Calculated properties

antipolar orthorhombic (Pbca) HfO2 doped with 12.5 cat.% Ce, σ = 0, single SQS configuration, Hf28Ce4O64 by HSE06 on r2SCAN+rVV10 geometries (remark: not checked against measurements) → theoretical band-gap energy (counting any defect levels) 4.00 eV